| formula | symmetry | system | experimental value | functional | result |
|---|---|---|---|---|---|
| orthorhombic ThSi | Cmcm | - | ThSi (B27, Pnma): density = 9.03 g/cm³ (calculated from lattice constants, X-ray) | DFT-PBE | density 8.87 g/cm³; cohesive energy 6.10 eV/atom; states at Fermi level 0.68 per eV per atom |
| monoclinic Cd$_2$(PO$_4$)(OH) | Cc | - | - | r2SCAN+rVV10 | density 5.16 g/cm³; energy above competing phases 30 meV/atom; cohesive energy 4.36 eV/atom |
| tetragonal CaLaRh$_2$Ge$_2$ | P4/nmm | - | - | DFT (r2SCAN) | density 7.00 g/cm³; energy above competing phases 55 meV/atom; cohesive energy 4.97 eV/atom; states at Fermi level 0.42 per eV per atom |
| monoclinic Na$_2$GeTeO$_6$ | P2$_1$/c | - | - | DFT (r2SCAN) | density 5.50 g/cm³; cohesive energy 4.11 eV/atom |
| cubic Cd$_3$PCl$_3$ | Pm-3m | - | Cd3PCl3 (trigonal, P-3): density = 4.4 g/cm³ (powder, measured density) | r2SCAN+rVV10 | density 4.94 g/cm³; energy above competing phases 58 meV/atom; cohesive energy 2.56 eV/atom |
| orthorhombic Cs$_2$ZnO$_2$ | Ibam | - | - | DFT (r2SCAN) | density 5.32 g/cm³; cohesive energy 3.10 eV/atom |
| hexagonal CaAlSi | P6$_3$/mmc | nonmagnetic calculation | - | DFT (r2SCAN) | density 2.38 g/cm³; cohesive energy 3.89 eV/atom; states at Fermi level 0.352 per eV per atom |
| 1T-NbS2 | P-3m1 | - | NbS2 (R3m): density = 4.54 g/cm³ | optB86b-vdW | density 4.57 g/cm³; energy above competing phases 32 meV/atom; states at Fermi level 0.59 per eV per atom |
| monoclinic Ta$_5$Te$_2$S$_2$ | C2/m | - | - | r2SCAN+rVV10 | density 12.17 g/cm³; energy above competing phases 125 meV/atom; cohesive energy 6.40 eV/atom; states at Fermi level 0.48 per eV per atom |
| Ca3AsBr3 | Pm-3m | - | - | r2SCAN+rVV10 | density 3.54 g/cm³; energy above competing phases -13 meV/atom; cohesive energy 4.07 eV/atom |
| Th2Zr3Pt3 | Cmcm | - | - | DFT (r2SCAN) | density 12.17 g/cm³; energy above competing phases 101 meV/atom; cohesive energy 6.62 eV/atom; states at Fermi level 1.06 per eV per atom |
| triclinic AgSnF$_7$ | P-1 | - | - | r2SCAN+rVV10 | density 4.87 g/cm³; energy above competing phases 42 meV/atom; cohesive energy 3.39 eV/atom |
| monoclinic InRh$_5$V$_6$O$_{24}$ | C2/m | - | - | DFT (LDA) | density 5.16 g/cm³ |
| trigonal BiO$_2$ | P-3m1 | - | - | DFT-PBE | density 6.59 g/cm³; energy above competing phases 267 meV/atom; cohesive energy 3.66 eV/atom; states at Fermi level 0.80 per eV per atom |
| CdGeI3 | P-31m | - | - | r2SCAN+D4 | density 4.92 g/cm³; energy above competing phases 266 meV/atom |
| rhombohedral NaTaO$_3$ | R-3 | - | NaTaO3 (perovskite type, Pnma): density = 7.119 g/cm³ (X-ray cell volume) | DFT (r2SCAN) | density 6.53 g/cm³; energy above competing phases 28 meV/atom; cohesive energy 6.38 eV/atom |